First-principles data

In experiments on HfC (cubic, Fm-3m), the density is 12.3 g/cm³ (293 K). According to PBEsol, hafnium(IV) carbide (Immm, #71) has a cell parameter a of 3.264 Å, a b-axis lattice constant of 3.265 Å, a c of 4.616 Å, a mass density of 12.86 g/cm^3, an average nearest-neighbor distance of 2.308 Å and an average distance from Hf to its 6 nearest neighbors of 2.308 Å.
At the SCAN level, a neutral antimony monovacancy (V_Sb) in aluminium antimonide (P3m1, #156) (+1% biaxial strain in the (0001) plane, 36-atom supercell) (remark: doubtful) shows a total spin moment per cell of 0.500 Bohr magnetons and a highest spin magnetic moment among all atomic sites of 0.037 Bohr magnetons.